[r2SCAN+rVV10 with HSE06 band edges] monoclinic HfTe3 (001) on tetragonal PrSF (001) (remark: this method failed a lab check: a barrier's change between two metals on one substrate; 4f levels left out): electron barrier height = 0.687 eV, hole barrier height = 1.39 eV
[r2SCAN+rVV10 with HSE06 band edges] film of trigonal CaMg2As2 (0001) on hexagonal MoSe2 (0001): barrier height for holes going from CaMg2As2 to MoSe2 = 0.994 eV, barrier height for electrons going from MoSe2 to CaMg2As2 = 1.43 eV
[r2SCAN+rVV10 with HSE06 band edges] film of tetragonal Cu2CdSnS4 (001) on cubic SrTiO3 (100): barrier height for holes going from Cu2CdSnS4 to SrTiO3 = 1.44 eV, barrier height for electrons going from SrTiO3 to Cu2CdSnS4 = -0.828 eV
[r2SCAN+rVV10] tetragonal CoPt (101) covered by tetragonal MoSi2 (110): W_sep = 4.17 J/m2, shortest nearest-neighbour distance across the interface = 2.44 Å, contact potential difference Φ(MoSi2) − Φ(CoPt) = -0.948 eV